{"compound": "Ga4Al2PN5", "space_group": "C2", "method": "DFT-r2SCAN", "highest zone-centre vibration of the computed cell [cm⁻¹]": 685.2, "energy of mixing from Ga2AlN3 and Ga2AlP3 in the I-4m2 structure [meV/atom]": 179.1}
{"compound": "Ga2Al4Te3Se3", "system": "free-standing 2D crystal", "method": "DFT-PBE", "lattice constant a [Å]": 6.865, "height between the outermost atoms [Å]": 4.967}
{"compound": "indium oxide", "space_group": "C2/m, no. 12", "system": "(100) facet, t_film = 5.8 Å", "method": "DFT-r2SCAN", "surface energy [J/m²]": 0.92}
{"compound": "ZB indium phosphide", "system": "(110) facet, t_film = 6.2 Å", "method": "PBE0@PBE", "calculated smallest direct gap [eV]": 2.426, "lab value": "bulk InP (F-43m): band gap 1.34 eV (298 K)"}